DFT results

formula  space group  case  functional  remark  result
tetragonal TiTa2Fe3  P4/mmm  -  r2SCAN  doubtful  density of states within about 0.4 eV of the Fermi level 0.663 states/eV per atom; spin polarisation near the Fermi level 39.24 %; largest spin moment on one atom 1.508 μB
hexagonal Mg2RhGa  P63/mmc  Pb incorporated on the Ga sublattice (Pb_Ga), 1/8 substitution  GAM  -  density of states within about 0.4 eV of the Fermi level 0.503 states/eV per atom
A15 V3Al  -  Ag incorporated on the Al sublattice (Ag_Al), x_Ag = 12.5%  PBEsol  -  density of states within about 0.4 eV of the Fermi level 1.401 states/eV per atom; net spin moment of the cell 0.000 μB; largest spin moment on one atom 0.000 μB
Rh4Al  I4/m  -  HSE06  -  density of states within about 0.4 eV of the Fermi level 0.589 states/eV per atom; shear modulus (Hill average) 117.3 GPa; Young's modulus (Hill average) 304.5 GPa; elastic constant C11 366.9 GPa; elastic constant C12 199.5 GPa; elastic constant C13 193.2 GPa
Hf2Pt2Se5Te3  Pm  -  HSE06+D3(BJ)  doubtful: the average over energy may be far from the value at the Fermi level itself, and can even change the other way  density of states within about 0.4 eV of the Fermi level 0.102 states/eV per atom
RuCo2Ni3Al6  Pmm2  -  HSE06  -  density of states within about 0.4 eV of the Fermi level 0.240 states/eV per atom; spin polarisation near the Fermi level 11.71 %
tetragonal SrMg2InGe  I4mm  neutral Sr monovacancy (V_Sr), periodic cell with 25 atoms  WC  -  density of states within about 0.4 eV of the Fermi level 0.274 states/eV per atom
monoclinic La6CuSe5  C2/m  -  PBEsol  -  density of states within about 0.4 eV of the Fermi level 0.636 states/eV per atom
Ti6PdBi  Pm-3  -  optB86b-vdW  -  density of states within about 0.4 eV of the Fermi level 1.178 states/eV per atom
Sc2IrInO8  Cmmm  neutral O vacancy (next to 1 Ir), 24-atom cell  LDA  -  density of states within about 0.4 eV of the Fermi level 0.468 states/eV per atom
tetragonal Be12W  I4/mmm  neutral Be monovacancy (V_Be) (10-fold site), periodic cell with 52 atoms  r2SCAN  -  density of states within about 0.4 eV of the Fermi level 0.142 states/eV per atom
hexagonal Nb  P63/mmc  -  r²SCAN+rVV10+SOC  -  density of states within about 0.4 eV of the Fermi level 0.806 states/eV per atom